Simulation summary

SnCoHo (Pnma) | r²SCAN | density 9.20 g/cm^3 | decomposition energy ΔEd (compound minus competing phases) 39 meV atom⁻¹ | electronic DOS g(EF) 0.52 per eV per atom
CaBi2O4 (C2/m) | r2SCAN+rVV10 | density 7.33 g/cm^3 | decomposition energy ΔEd (compound minus competing phases) 24 meV atom⁻¹ | cohesive energy per atom 4.57 eV per atom
Ga3BN4 (Pmn2_1) | r²SCAN | density 5.88 g/cm^3 | decomposition energy ΔEd (compound minus competing phases) 140 meV atom⁻¹ | cohesive energy per atom 4.93 eV per atom
TiHfN2 (P4/mmm) | r²SCAN | density 9.90 g/cm^3 | decomposition energy ΔEd (compound minus competing phases) 46 meV atom⁻¹ | cohesive energy per atom 7.04 eV per atom | electronic DOS g(EF) 0.40 per eV per atom
Li5SbO5 (C2/c) | r²SCAN | density 3.69 g/cm^3 | cohesive energy per atom 4.28 eV per atom
AlAgSeS (I2_12_12_1) | r²SCAN | density 4.47 g/cm^3 | decomposition energy ΔEd (compound minus competing phases) 4 meV atom⁻¹ | cohesive energy per atom 3.81 eV per atom
WRu3 (P-6m2) | r²SCAN | density 14.32 g/cm^3 | decomposition energy ΔEd (compound minus competing phases) 131 meV atom⁻¹ | cohesive energy per atom 6.63 eV per atom | electronic DOS g(EF) 0.98 per eV per atom
HgNaCl3 (Pnma) | r2SCAN+rVV10 | density 4.24 g/cm^3 | decomposition energy ΔEd (compound minus competing phases) 46 meV atom⁻¹ | cohesive energy per atom 2.48 eV per atom
Cu3BaSe3 (Pm-3n) | r²SCAN | density 6.04 g/cm^3 | decomposition energy ΔEd (compound minus competing phases) 14 meV atom⁻¹ | cohesive energy per atom 3.85 eV per atom | electronic DOS g(EF) 0.24 per eV per atom
ZrTb2Se5 (Pnma) | r²SCAN | density 7.11 g/cm^3 | decomposition energy ΔEd (compound minus competing phases) 24 meV atom⁻¹
P4O6 (P2_1/m) | r2SCAN+rVV10 | density 2.46 g/cm^3 | decomposition energy ΔEd (compound minus competing phases) 183 meV atom⁻¹ | cohesive energy per atom 4.75 eV per atom [experiment: density = 2.135 g/cm³ (294 K, dilatometry), cohesive energy = 4393.7 kJ/mol (298 K)]
TiTl2F6 (P-3m1) | r²SCAN | density 6.53 g/cm^3 | decomposition energy ΔEd (compound minus competing phases) -33 meV atom⁻¹ | cohesive energy per atom 4.57 eV per atom